## a-HfO2 (6.7 OH/nm²), reaction O-H* + HfCpCl3 → O-Hf(C5H5)Cl2* + HCl (HfCpCl3 = trichloro(cyclopentadienyl)hafnium) at a full inhibitor layer of acetylacetone (enol) (bound by Hacac + OH* → C5H7O2* + H2O; 3.3 per nm²), less one molecule per cell,, surface cell area 1.19 nm², p = 10 Pa
transition-state theory on ωB97M-V//r2SCAN+rVV10 results
remark: not checked against measurements; from a constrained structure, not a true saddle; one patch of a glass that a learned potential made; the inhibitors move aside, over an unknown barrier; the true top may be higher; with estimated vibrations
Arrhenius activation energy of the reaction from the adsorbed state (250 °C): 0.65 eV
log10 of the rate constant of the reaction from the adsorbed state in s⁻¹ (250 °C): 4.8
log10 of the reaction probability per collision (250 °C): -8.5

## clean Cu(111), reaction Ru(tmm)(CO)3 → Ru(CO)3* + tmm* (Ru(tmm)(CO)3 = tricarbonyl(trimethylenemethane)ruthenium) at a full inhibitor layer of benzenethiol (bound by PhSH → C6H5S* + ½ H2; 5.4 per nm²), less one molecule per cell,, surface cell area 1.48 nm², p = 10 Pa
transition-state theory on optB88-vdW//r2SCAN+rVV10 results
remark: not checked against measurements; a lower path may exist; from a constrained structure, not a true saddle; includes a rearrangement of the surface; the final products' energy is unknown; the inhibitors move aside, over an unknown barrier; the top may be a constrained point on the way into the layer; with estimated vibrations
log10 of the net rate per site in s⁻¹, ignoring competing reactions (150 °C): -48.1
log10 of the net rate per site in s⁻¹, ignoring competing reactions (250 °C): -39.2
log10 of the net rate per site in s⁻¹, ignoring competing reactions (350 °C): -33.0

## bare TiN(100), reaction SiH3(NSi2H6) → SiH2(NSi2H6)* + H*, 1.16 nm² cell, gas at 10 Pa
transition-state theory on optB88-vdW//r2SCAN+rVV10 results
remark: r2SCAN+rVV10 missed its lab check on sticking probabilities
log10 of the rate constant of the reaction from the adsorbed state in s⁻¹ (250 °C): 3.9
log10 of the reverse rate constant in s⁻¹ (250 °C): 9.7
log10 of the reaction probability per collision (250 °C): -2.0

## amorphous InGaZnO4 with 6.9 OH per nm², reaction Hf(MeCp)2Me(OMe) → Hf(MeCp)2(OMe)* + Me* (with one of the surface's OH pulled off it and onto the Hf in the product's settled form, so that the unit has no bond to the surface; Hf(MeCp)2Me(OMe) = methoxo(methyl)bis(methylcyclopentadienyl)hafnium), 1.16 nm² cell, gas at 10 Pa
transition-state theory on r2SCAN+rVV10 results
remark: this method missed its lab check on sticking probabilities; one patch of a glass that a learned potential made; the slab has a lower form; with estimated vibrations
log10 of the prefactor of the reaction from the adsorbed state in s⁻¹ (250 °C): 12.5
log10 of the rate constant of the reaction from the adsorbed state in s⁻¹ (250 °C): 7.0

## hydroxylated m-ZrO2(-111) with 4.5 × 10¹⁴ bridging OH/cm², reaction [C4H10O3P]H* + Ru(EtCp)2 → [C4H10O3P]Ru(EtCp)* + EtCpH (Ru(EtCp)2 = bis(ethylcyclopentadienyl)ruthenium) at a full inhibitor layer of butylphosphonic acid (bound by BuPO3H2 + OH* → PC4H10O3* + H2O; 4.5 per nm²), surface cell area 1.33 nm², p = 10 Pa
transition-state theory on optB88-vdW//r2SCAN+rVV10 results
remark: not checked against measurements; the reference layer relaxed to a lower form; with estimated vibrations
log10 of the net rate per site in s⁻¹, ignoring competing reactions (150 °C): -25.6

## clean W(110), reaction AlMe2(OiPr) → AlMe(OiPr)* + Me* (AlMe2(OiPr) = isopropoxodimethylaluminium) at a full inhibitor layer of aniline (bound by aniline → C6H6N* + ½ H2; 2.7 per nm²), surface cell area 1.48 nm², p = 10 Pa
transition-state theory on optB88-vdW//r2SCAN+rVV10 results
remark: not checked against measurements; an unconfirmed saddle; the inhibitors move aside, over an unknown barrier; the product can fall back, so it assumes a further step that takes 1 s; the top may be a constrained point on the way into the layer; with estimated vibrations
log10 of the net rate per site in s⁻¹, ignoring competing reactions (150 °C): -12.2
log10 of the net rate per site in s⁻¹, ignoring competing reactions (250 °C): -12.6
log10 of the net rate per site in s⁻¹, ignoring competing reactions (350 °C): -13.1

## clean Ru(0001), reaction HfCl4 → HfCl3* + Cl* at a full inhibitor layer of octylphosphonic acid (bound by OctPO3H2 → PC8H18O3* + ½ H2; 5.7 per nm²), surface cell area 1.57 nm², p = 10 Pa
transition-state theory on optB88-vdW//r2SCAN+rVV10 results
remark: not checked against measurements; from a constrained structure, not a true saddle; includes a rearrangement of the surface; the final products' energy is unknown; with estimated vibrations
log10 of the net rate per site in s⁻¹, ignoring competing reactions (150 °C): -41.9
log10 of the net rate per site in s⁻¹, ignoring competing reactions (250 °C): -34.0
log10 of the net rate per site in s⁻¹, ignoring competing reactions (350 °C): -28.6

## silicon (100) surface, 2×1 dimer reconstruction, with one hydrogen atom on each dimer atom, reaction MoO2(acac)2 → MoO2(acac)* + acac* (opening one of the surface's Si-Si bonds; MoO2(acac)2 = bis(acetylacetonato)dioxomolybdenum), supercell area of 2.36 nm²
rev-vdW-DF2//r2SCAN+rVV10 results
remark: r2SCAN+rVV10 missed its lab check on barriers; a higher saddle may lie on the way; an unconfirmed saddle
activation barrier (from the adsorbed state): 1.63 eV
transition-state energy (relative to the separated reactants): 0.88 eV

## native oxide of molybdenum, modeled as amorphous MoO3 with 4.1 OH per nm², reaction [C6H5N]H* + Ru(EtCp)2 → [C6H5N]Ru(EtCp)* + EtCpH (Ru(EtCp)2 = bis(ethylcyclopentadienyl)ruthenium) at a full inhibitor layer of aniline (bound by aniline + OH* → C6H6N* + H2O; 2.7 per nm²), less one molecule per cell,, supercell area of 1.46 nm²
optB88-vdW//r2SCAN+rVV10 results
remark: not checked against measurements; one patch of a glass that a learned potential made; other bonds change too
reaction energy (from the separated reactants to the separated products): -0.44 eV

## bare cubic TaN(100), distorted, reaction Hf(NEtMe)4 → C12H31HfN4* + H* (by C-H scission, on the surface's metal atoms; Hf(NEtMe)4 = tetrakis(ethylmethylamido)hafnium), 1.54 nm² cell, gas at 10 Pa
transition-state theory on r2SCAN+rVV10 results
remark: this method missed its lab check on sticking probabilities; a structure isn't fully relaxed; the ideal slab's distortion is peculiar to this cell; with estimated vibrations
log10 of the net rate per site in s⁻¹, ignoring competing reactions (150 °C): 1.5
log10 of the net rate per site in s⁻¹, ignoring competing reactions (250 °C): 3.5
log10 of the net rate per site in s⁻¹, ignoring competing reactions (350 °C): 4.0
log10 of the net rate per site in s⁻¹, ignoring competing reactions (450 °C): 4.0

## bare NiAl(110), reaction HfCl4 → HfCl3* + Cl* at a full inhibitor layer of butanethiol (bound by BuSH → C4H9S* + ½ H2; 6.5 per nm²), 0.92 nm² cell, gas at 10 Pa
transition-state theory on rev-vdW-DF2//r2SCAN+rVV10 results
remark: not checked against measurements; an inhibitor lifts off the surface, over an unknown barrier; from a constrained structure, not a true saddle; includes a rearrangement of the surface; its electronic state is in doubt; the inhibitors move aside, over an unknown barrier; with estimated vibrations
log10 of the rate constant of the reaction from the adsorbed state in s⁻¹ (250 °C): -17.6

## a-Al2O3/O-Co(CO)2* with 7.2 OH nm⁻², formed via O-H* + CoCp(CO)2 → O-Co(CO)2* + CpH, reaction Co(CO)2* + H2 → Co(CO)(H2)* + CO (with the co-reactant's H-H bond parted), supercell area of 1.11 nm²
r2SCAN+rVV10 results
remark: one patch of a glass that a learned potential made; the saddle covers only an earlier part of the step; the slab has a lower form
Bader charge of the reacting Co atom at the transition state: 0.88 e
Bader charge of the reacting C atom at the transition state: 1.05 e

## amorphous Si3N4 surface with 4.3 NH2 nm⁻² and 4.3 NH nm⁻², reaction [C2H5S2]* + Ru(tmm)(CO)3 → [C2H5S2]Ru(tmm)(CO)2* + CO (Ru(tmm)(CO)3 = tricarbonyl(trimethylenemethane)ruthenium) at a full inhibitor layer of 1,2-ethanedithiol (bound by ethanedithiol + NH2* → C2H5S2* + NH3; 3.4 per nm²), supercell area of 1.16 nm²
rev-vdW-DF2//r2SCAN+rVV10 results
remark: not checked against measurements; its edge-sharing tetrahedra may be unusually reactive; one patch of a glass that a learned potential made; the reference layer relaxed to a lower form; the slab has a lower form
reaction energy (from the separated reactants to the adsorbed products): 0.24 eV
reaction energy (from the separated reactants to the separated products): 0.45 eV

## clean Mo(110), reaction Si(NCO)4 → Si(NCO)3* + NCO* at a full inhibitor layer of aniline (bound by aniline → C6H6N* + ½ H2; 2.6 per nm²), less one molecule per cell,, surface cell area 1.54 nm², p = 10 Pa
transition-state theory on r2SCAN+rVV10 results
remark: not checked against measurements; the product can fall back, so it assumes a further step that takes 1 s; with estimated vibrations
log10 of the net rate per site in s⁻¹, ignoring competing reactions (150 °C): 2.4
log10 of the net rate per site in s⁻¹, ignoring competing reactions (250 °C): 1.9
log10 of the net rate per site in s⁻¹, ignoring competing reactions (350 °C): 1.6

## native-oxide model for ruthenium consisting of a disordered RuO2 layer on Ru(0001) with 3.8 OH per square nanometre, reaction AlMe2(OiPr) → AlMe(OiPr)* + Me* (AlMe2(OiPr) = isopropoxodimethylaluminium), surface cell area 1.57 nm², p = 10 Pa
transition-state theory on r2SCAN+rVV10 results
remark: this method missed its lab check on sticking probabilities; a higher saddle may lie on the way; a lower, reacted state exists; a structure isn't fully relaxed; one patch of a glass that a learned potential made; the reference surface relaxed to a lower form
log10 of the reverse rate constant in s⁻¹ (250 °C): 7.8

## Si0.5Ge0.5(100)-(2×1), with one H on each dimer atom, reaction Ge-H* + MoCl5 → Ge-MoCl4* + HCl, 1.22 nm² cell
HSE06-D3(BJ)//r2SCAN+rVV10 with a ωB97M-V cluster correction results
remark: not checked against measurements; one random arrangement of the alloy
reaction energy (from the separated reactants to the adsorbed products): -1.16 eV
reaction energy (from the separated reactants to the separated products): -1.01 eV
desorption energy of the gaseous product: 0.15 eV

## amorphous SiO2 with 4.1 OH per nm², H2O adsorbed on a full inhibitor layer of trimethoxy(phenyl)silane (bound by SiPh(OMe)3 + H* → SiC8H11O2* + CH4O; 2.1 per nm²), 1.45 nm² cell
transition-state theory on r2SCAN+rVV10 results
remark: this method missed its lab check on layers' densities and losses; one patch of a glass that a learned potential made; the slab has a lower form
Arrhenius activation energy of molecular desorption (250 °C): 0.65 eV
log10 of the prefactor of molecular desorption in s⁻¹ (250 °C): 16.5
log10 of the rate constant of molecular desorption in s⁻¹ (150 °C): 8.8
log10 of the rate constant of molecular desorption in s⁻¹ (250 °C): 10.3
log10 of the rate constant of molecular desorption in s⁻¹ (350 °C): 11.3
log10 of the rate constant of molecular desorption in s⁻¹ (450 °C): 12.0

## clean Rh(111), MoO2Cl2 adsorbed on a full inhibitor layer of (dimethylamino)trimethylsilane (bound by SiMe3(NMe2) → SiC5H14N* + ½ H2; 2.0 per nm²), supercell area of 0.99 nm²
transition-state theory on optB88-vdW//r2SCAN+rVV10 results
remark: not checked against measurements; its electronic state is in doubt; r2SCAN+rVV10's magnetism here may be an artefact; with estimated vibrations
Arrhenius activation energy of molecular desorption (400 °C): 1.60 eV
log10 of the rate constant of molecular desorption in s⁻¹ (250 °C): 1.6
log10 of the rate constant of molecular desorption in s⁻¹ (400 °C): 5.1
log10 of the rate constant of molecular desorption in s⁻¹ (550 °C): 7.3

## germanium (100) surface, 2×1 dimer reconstruction, with one hydrogen atom on each dimer atom, B2H6 adsorbed, surface cell area 1.28 nm², p = 10 Pa
transition-state theory on HSE06-D3(BJ)//r2SCAN+rVV10 results
remark: not checked against measurements
log10 of the equilibrium fractional coverage by the intact molecule, ignoring reactions (250 °C): -8.1

## hydroxylated rutile SnO2(110), with 4.7 terminal OH and 4.7 bridging OH per nm², reaction Ru(tmm)(CO)3 → Ru(tmm)(CO)2* + CO (Ru(tmm)(CO)3 = tricarbonyl(trimethylenemethane)ruthenium) at a full inhibitor layer of (dimethylamino)trimethylsilane (bound by SiMe3(NMe2) + H* → SiC3H9* + C2H7N; 2.3 per nm²), 1.29 nm² cell
rev-vdW-DF2//r2SCAN+rVV10 results
remark: not checked against measurements; from a constrained structure, not a true saddle; sensitive to the slab's thickness
transition-state energy (relative to the separated reactants): 4.13 eV
activation barrier (from the adsorbed state): 4.46 eV
shift of the transition-state energy by the inhibitor (inhibited less uninhibited surface, each at its best site): 2.95 eV

## (0001)-oriented wurtzite ZnO with a hydroxyl-terminated surface carrying 5.6 bridged OH groups/nm², tetrakis(dimethylamido)hafnium adsorbed on a full inhibitor layer of (dimethylamino)trimethylsilane (bound by SiMe3(NMe2) + H* → SiC3H9* + C2H7N; 2.8 per nm²), less one molecule per cell,, surface cell area 1.44 nm², p = 10 Pa
transition-state theory on r2SCAN+rVV10 results
remark: not checked against measurements; the polar slab has an unscreened field; with estimated vibrations
log10 of the equilibrium fractional coverage by the intact molecule, ignoring reactions (250 °C): -2.1

## GaN(0001) with 3/4 ML OH and 1/4 ML H2O on the top-layer Ga atoms, reaction O-H* + Ru(EtCp)2 → O-Ru(EtCp)* + EtCpH (Ru(EtCp)2 = bis(ethylcyclopentadienyl)ruthenium), supercell area of 1.05 nm²
optB88-vdW//r2SCAN+rVV10 results
remark: not checked against measurements; the polar slab has an unscreened field; the slab has a lower form
reaction energy (from the separated reactants to the adsorbed products): 0.55 eV
reaction energy (from the separated reactants to the separated products): 0.58 eV

## bare Pnma-NiSi(010) (b < a, c), reaction MoO2Cl2 → MoOCl2* + O* at a full inhibitor layer of aniline (bound by aniline → C6H6N* + H*; 2.7 per nm²), surface cell area 1.13 nm², p = 10 Pa
transition-state theory on r2SCAN+rVV10 results
remark: not checked against measurements; the product can fall back, so it assumes a further step that takes 1 s; the slab has a lower form; with estimated vibrations
log10 of the net rate per site in s⁻¹, ignoring competing reactions (250 °C): -9.6
log10 of the net rate per site in s⁻¹, ignoring competing reactions (400 °C): -7.5
log10 of the net rate per site in s⁻¹, ignoring competing reactions (550 °C): -6.1

## bare tetragonal W2N(001) in the β-Mo2N structure, reaction Ru(EtCp)2 → C14H17Ru* + H* (by C-H scission, on the surface's metal atoms; Ru(EtCp)2 = bis(ethylcyclopentadienyl)ruthenium) at a full inhibitor layer of (dimethylamino)trimethylsilane (bound by SiMe3(NMe2) → SiC5H14N* + ½ H2; 2.0 per nm²), surface cell area 1.46 nm², p = 10 Pa
transition-state theory on rev-vdW-DF2//r2SCAN+rVV10 results
remark: not checked against measurements; assumes that the H is carried off; its electronic state is in doubt; the slab has a lower form; the top may be a constrained point on the way into the layer; with estimated vibrations
log10 of the net rate per site in s⁻¹, ignoring competing reactions (150 °C): -9.3
log10 of the net rate per site in s⁻¹, ignoring competing reactions (250 °C): -8.0
log10 of the net rate per site in s⁻¹, ignoring competing reactions (350 °C): -7.1